{"compound": "polar orthorhombic HfO2", "space_group": "Pca21", "system": "In_Hf defect, spin-1/2 center with charge -2 and roughly C1 symmetry", "method": "r2SCAN on HSE06 geometries", "remark": "this charge is never the stable one; the electron may be partly the host's own", "net spin magnetization summed over all Hf sites [electrons]": 0.17, "net spin magnetization summed over all In sites [electrons]": 0.40, "net spin magnetization summed over all O sites [electrons]": 0.43}
{"compound": "hexagonal La2O3", "space_group": "P-3m1", "system": "Hf_La–O_i center, q = 0, S = 1/2, approximate Cs symmetry", "method": "r2SCAN on HSE06 geometries", "remark": "this charge is never the stable one", "net spin magnetization summed over all Hf sites [electrons]": 0.00, "net spin magnetization summed over all La sites [electrons]": 0.00, "net spin magnetization summed over all O sites [electrons]": 1.00}